DFT results

Within r2SCAN, HgAg2GeSe3S in Cm is found to have a r2SCAN electron-phonon coupling constant λ at a doping of 0.05 holes per atom of 0.521, a logarithmic average phonon frequency ω_log at 0.05 holes per atom in r2SCAN of 5.2 meV, an anisotropic Tc at a doping of 0.05 holes per atom (r2SCAN) of 0.8 K and a superconducting Tc at 0.05 holes/atom (r2SCAN) of 0.7 K.